DFT (LDA) predicts that Hf<sub>2</sub>AuAl<sub>3</sub> (space group R-3m, rhombohedral) has an electronic density of states near the Fermi level (within about 0.2 eV) of 0.687 states/eV per atom.
RPBE predicts that rock-salt SiC has an electronic density of states near the Fermi level (within about 0.2 eV) of 0.158 states/eV per atom and an average band velocity magnitude at E<sub>F</sub> of 5.070 10⁵ m/s.
DFT-PBE predicts that Ga2AlNAs2 (space group P3m1) has an electronic density of states near the Fermi level (within about 0.2 eV) of 0.105 states/eV per atom.
Measurements on unstrained CrSb (hexagonal, P63/mmc) find an ordered moment of 2.7 μB (for Cr, neutron diffraction). WC gives NiAs-type CrSb (space group P6<sub>3</sub>/mmc, hexagonal) (uniaxial strain ε = +1% along [11-20]) an electronic density of states near the Fermi level (within about 0.2 eV) of 0.574 states/eV per atom, an average band velocity magnitude at E<sub>F</sub> of 4.562 10⁵ m/s, a spin polarization P close to the Fermi level of 31.26 % and a maximum site-projected spin moment of 2.833 μB.
DFT-PBEsol gives TaWN (space group P3m1, trigonal) an electronic density of states near the Fermi level (within about 0.2 eV) of 0.580 states/eV per atom and an average band velocity magnitude at E<sub>F</sub> of 6.253 10⁵ m/s.
optB88-vdW predicts that HfN (space group F-43m) has an electronic density of states near the Fermi level (within about 0.2 eV) of 0.323 states/eV per atom and an average band velocity magnitude at E<sub>F</sub> of 7.362 10⁵ m/s.
DFT-PBE predicts that Pb3SnO (space group Pm-3m) (remark: doubtful) has an electronic density of states near the Fermi level (within about 0.2 eV) of 0.220 states/eV per atom.
DFT-PBEsol predicts that Ba<sub>2</sub>HfReO<sub>6</sub> (space group P4/mmm, tetragonal) has an electronic density of states near the Fermi level (within about 0.2 eV) of 0.264 states/eV per atom.
DFT (r2SCAN) predicts that TaTiCN (space group P4/mmm, tetragonal) ([001]–[100] shear strain: +3.6%) has an electronic density of states near the Fermi level (within about 0.2 eV) of 0.333 states/eV per atom, an average band velocity magnitude at E<sub>F</sub> of 8.287 10⁵ m/s, an E<sub>strained</sub> − E<sub>unstrained</sub> of 7.212 meV per atom and a stress in shear of 6.265 GPa.
DFT-PBE gives CaHfRu<sub>4</sub>Ge<sub>4</sub> (space group C2/m, monoclinic) an electronic density of states near the Fermi level (within about 0.2 eV) of 0.532 states/eV per atom.
DFT (LDA) gives an isolated sheet of ZrPtSe<sub>3</sub>Te (isotropic in-plane strain of +2%) (remark: doubtful) an electronic density of states near the Fermi level (within about 0.2 eV) of 0.229 states/eV per atom.
DFT-PBE predicts that antiperovskite Sc<sub>3</sub>BIn (space group Pm-3m, cubic) has an electronic density of states near the Fermi level (within about 0.2 eV) of 0.937 states/eV per atom.